DFT results

compound; symmetry; theory; result; lab value
CaIrZn3; P4/nmm; r2SCAN; "ρ 7.40 g/cm³; E_hull (compound itself excluded from the hull) 40 meV atom⁻¹; cohesive energy of the solid 3.08 eV/atom; electronic DOS g(EF) 0.42 per eV per atom"; -
Mn6Fe7; R3m; r2SCAN; "ρ 7.21 g/cm³; E_hull (compound itself excluded from the hull) 70 meV atom⁻¹; cohesive energy of the solid 3.93 eV/atom; electronic DOS g(EF) 0.60 per eV per atom"; -
ScNbFe4; F-43m; r2SCAN; "ρ 7.10 g/cm³; E_hull (compound itself excluded from the hull) 7 meV atom⁻¹; cohesive energy of the solid 4.96 eV/atom; electronic DOS g(EF) 0.70 per eV per atom"; -
Co4Ni3; P63/m; r2SCAN; "ρ 9.22 g/cm³; E_hull (compound itself excluded from the hull) 30 meV atom⁻¹; cohesive energy of the solid 4.69 eV/atom; electronic DOS g(EF) 0.73 per eV per atom"; -
Ca3CTe; Pm-3m; r2SCAN; "ρ 3.43 g/cm³; E_hull (compound itself excluded from the hull) 163 meV atom⁻¹; cohesive energy of the solid 3.93 eV/atom; electronic DOS g(EF) 0.10 per eV per atom"; -
Pb4SBr6; Cm; r²SCAN+rVV10; "ρ 6.63 g/cm³; E_hull (compound itself excluded from the hull) 23 meV atom⁻¹; cohesive energy of the solid 3.18 eV/atom"; -
defect chalcopyrite CdGa2Se4; I-4; r2SCAN; "ρ 5.16 g/cm³; E_hull (compound itself excluded from the hull) -19 meV atom⁻¹; cohesive energy of the solid 3.16 eV/atom"; density 5.32 g/cm³ (defect chalcopyrite)
MgAuZn; Pnma; r²SCAN+rVV10; "ρ 9.18 g/cm³; E_hull (compound itself excluded from the hull) 5 meV atom⁻¹; cohesive energy of the solid 2.83 eV/atom; electronic DOS g(EF) 0.34 per eV per atom"; -
YMgAu; P-62m; r2SCAN; "ρ 7.58 g/cm³; E_hull (compound itself excluded from the hull) -35 meV atom⁻¹; cohesive energy of the solid 3.82 eV/atom; electronic DOS g(EF) 0.70 per eV per atom"; -
PrTeI; Pmmn; HSE06; "ρ 4.57 g/cm³; E_hull (compound itself excluded from the hull) 20 meV atom⁻¹"; -
Ca2MnPt2; Immm; r2SCAN; "ρ 8.13 g/cm³; E_hull (compound itself excluded from the hull) -21 meV atom⁻¹; cohesive energy of the solid 4.61 eV/atom; electronic DOS g(EF) 0.47 per eV per atom"; -
ordered AgIn0.5Al0.5Te2; I-4; r2SCAN; "ρ 5.56 g/cm³; E_hull (compound itself excluded from the hull) 0 meV atom⁻¹; cohesive energy of the solid 3.01 eV/atom"; -